Calculated properties

When BaCaPt4 (No. 216) is calculated with r²SCAN, the interband part of Im ε(ω) at a photon energy of 0.5 eV is 45, the interband part of Im ε(ω) at a photon energy of 0.75 eV is 24, the interband part of Im ε(ω) at a photon energy of 1 eV is 18, the interband part of Im ε(ω) at a photon energy of 1.25 eV is 21, the interband part of Im ε(ω) at a photon energy of 1.5 eV is 28 and the interband part of Im ε(ω) at a photon energy of 2 eV is 25. We ran r2SCAN+rVV10 shifted to the HSE06 gap on ThS3 (No. 11) and found that its long-wavelength limit of the optical refractive index n∞ is 2.43, its optical permittivity ε_opt is 5.89, its refractive index at 589 nm is 2.55, its long-wavelength refractive-index anisotropy is 0.223, its birefringence at 589 nm is 0.249 and its Abbe number (νd) is 15. We ran r²SCAN on Hf6O (No. 148) and found that its mean imaginary part of the interband dielectric function from 800 to 2500 nm is 37. When Ca6Tc2N6H (No. 148) is calculated with r²SCAN, the Ca-3d N(EF) per eV per Ca atom is 0.33, the Tc-4d N(EF) per eV per Tc atom is 1.21, the N-2p N(EF) per eV per N atom is 0.20 and the H-1s N(EF) per eV per H atom is 0.003. We ran r²SCAN on Mg2ZrZn (No. 47) and found that its volume-normalised absorption cross-section of a small spherical particle in water over 400–700 nm is 19 μm²/μm³ and its volume-normalised absorption cross-section of a small spherical particle in water over 700–1350 nm is 5.9 μm²/μm³. When Sr2Sc2Bi2S (No. 139) is calculated with r2SCAN+rVV10, the bulk modulus B0 is 50 GPa. We ran r2SCAN+U on TlNb3VCl11 (No. 62) and found that its occupied V 3d band center relative to the valence band maximum is -1.56 eV, its number of electrons in occupied 3p states per Cl atom is 5.3 and its occupied Cl 3p band center relative to the valence band maximum is -4.67 eV. We ran r²SCAN on ScZr2Pd9 (No. 123) and found that its cell volume per atom is 16 Å³ per atom. When LiZnFeF6 (No. 150) is calculated with r2SCAN+U shifted to the HSE06 gap, the lowest photon energy with direct absorption coefficient α_dir ≥ 1 μm⁻¹ is 5.16 eV, the calculated absorption threshold measured from the band-gap energy is 0.04 eV, the lowest photon energy with direct absorption coefficient α_dir ≥ 10 μm⁻¹ is 6.10 eV, the direct contribution to the absorption coefficient at 589 nm is 0.00 per μm and the photovoltaic efficiency limit of a 0.5 μm film from direct optical transitions is 0.0 %. We ran r²SCAN on MgAgZn (No. 187) and found that its interband part of Im ε(ω) at a photon energy of 3 eV is 8.9 and its interband part of Im ε(ω) at a photon energy of 5 eV is 1.8. When Ba8Te4Se3S (No. 166) is calculated with r2SCAN+rVV10, the in-plane (ab) electron effective mass is 0.41 m_e and the electron effective mass along c is 0.43 m_e. We ran r2SCAN shifted to the HSE06 gap on Li3RhO3 (R-3) and found that its lowest photon energy with direct absorption coefficient α_dir ≥ 1 μm⁻¹ is 3.64 eV, its calculated absorption threshold measured from the band-gap energy is 0.09 eV, its lowest photon energy with direct absorption coefficient α_dir ≥ 10 μm⁻¹ is 3.71 eV, its direct contribution to the absorption coefficient at 589 nm is 0.00 per μm and its photovoltaic efficiency limit of a 0.5 μm film from direct optical transitions is 0.7 %. When Nb4GaC2 (No. 166) is calculated with r²SCAN, the enthalpy of formation is -0.6 eV/atom. When Ta4CP2 (No. 189) is calculated with r²SCAN, the interband part of Im ε(ω) at a photon energy of 0.5 eV is 89, the interband part of Im ε(ω) at a photon energy of 0.75 eV is 60, the interband part of Im ε(ω) at a photon energy of 1 eV is 37, the interband part of Im ε(ω) at a photon energy of 1.25 eV is 27, the interband part of Im ε(ω) at a photon energy of 1.5 eV is 24 and the interband part of Im ε(ω) at a photon energy of 2 eV is 22. We ran r²SCAN on MgZn4Ga5 (C2/m) and found that its average QTAIM atomic volume of Mg is 8.9 Å^3, its average QTAIM atomic volume of Zn is 17.5 Å^3 and its average QTAIM atomic volume of Ga is 19.8 Å^3. When Sc2PtSb (No. 38) is calculated with r²SCAN, the bulk modulus B0 is 102 GPa. We ran r²SCAN on NbPdAl (No. 107) and found that its cell volume per atom is 15 Å³ per atom. We ran r2SCAN+rVV10 on AsOF (Pna21) and found that its O NQCC (absolute value) is 7.29 MHz, its O NQR frequency ν_NQR (highest line) is 2.06 MHz, its electric field gradient (EFG) Vzz at fluorine nuclei is 16.4 ×10²¹ V/m² and its F-site field-gradient asymmetry parameter is 0.11. We ran r2SCAN+rVV10 on BiAs3 (Pmm2) and found that its interband part of Im ε(ω) at a photon energy of 3 eV is 20 and its interband part of Im ε(ω) at a photon energy of 5 eV is 7.5. When LiBaGdS3 (No. 63) is calculated with r²SCAN, the nearest-neighbour Li–S distance is 2.38 Å, the nearest-neighbour Gd–S distance is 2.75 Å and the nearest-neighbour Ba–S distance is 3.17 Å. When CrCoRh4Ga2 (No. 123) is calculated with r²SCAN, the modulus of elasticity in shear is 96.7 GPa, the elastic modulus is 252 GPa, the negative ratio of transverse to axial strain is 0.30, the volumetric mass density is 10.3 g cm⁻³, the bulk modulus is 215 GPa and the universal anisotropic index is 0.65. When Pd8Zn2Si (No. 71) is calculated with HSE06, the calculated bandgap is 0.0 eV. We ran r²SCAN on PrCuSe2 (No. 14) and found that its number of electrons in occupied 5d states per Pr atom is 1.9, its number of electrons in occupied 3d states per Cu atom is 9.8, its occupied Cu 3d band center relative to the valence band maximum is -2.07 eV, its number of electrons in occupied 4p states per Se atom is 4.7 and its occupied Se 4p band center relative to the valence band maximum is -2.99 eV. When Li4IBrCl2 (No. 31) is calculated with r2SCAN+rVV10, the mean Bader effective charge QB of Li is 0.90 e, the mean Bader effective charge QB of I is -0.86 e, the mean Bader effective charge QB of Br is -0.90 e and the mean Bader effective charge QB of Cl is -0.92 e. When HfFeGe (I4/mmm) is calculated with r²SCAN, the Hf-5d N(EF) per eV per Hf atom is 0.60, the Fe-3d N(EF) per eV per Fe atom is 0.59, the Ge-4s N(EF) per eV per Ge atom is 0.015 and the Ge-4p N(EF) per eV per Ge atom is 0.14. We ran r²SCAN on Sr2CaPd4Sn3 (No. 115) and found that its Re εr at 633 nm wavelength is -6.4 and its optical dielectric constant (imaginary part, 633 nm) is 9.2. When La2Pd4GaSn3 (No. 115) is calculated with r²SCAN, the average QTAIM atomic volume of La is 23.2 Å^3, the average QTAIM atomic volume of Pd is 22.4 Å^3, the average QTAIM atomic volume of Ga is 17.6 Å^3 and the average QTAIM atomic volume of Sn is 22.1 Å^3. We ran r²SCAN on La2NiIr (No. 38) and found that its second-order elastic constant C44 is 20.1 GPa, its second-order elastic constant C55 is 34.1 GPa and its second-order elastic constant C66 is 16.3 GPa. When Na2Cu2Si4O11·2H2O (No. 2) is calculated with HSE06, the calculated lowest direct bandgap is 4.50 eV. We ran r²SCAN on Mn3Ga (No. 99) and found that its Mn-3d N(EF) per eV per Mn atom is 0.76, its Ga-4s N(EF) per eV per Ga atom is 0.030 and its Ga-4p N(EF) per eV per Ga atom is 0.29. We ran r²SCAN on Mg3Pd2In4 (C2/m) and found that its unscreened free-electron (Drude) plasma energy is 5.89 eV, its smallest eigenvalue of the unscreened plasma frequency tensor is 4.77 eV, its lowest plasmon energy is 11.92 eV, its plasmonic figure of merit −ε′/ε″ at 633 nm is 0.73, its αs (opaque sample) is 26 % and its luminous transmittance of a 10 nm thick film is 21 %. When Ca2InAlO5 (No. 36) is calculated with r²SCAN, the number of electrons in occupied 2p states per O atom is 5.2 and the occupied O 2p band center relative to the valence band maximum is -1.83 eV.